Calculated properties

formula & symmetry & case & method & work function [eV] \\
\hline
orthorhombic Ag₂Cd intermetallic & #71 & (001)-oriented surface, 9.0 Å thin film & PBEsol & 4.32 \\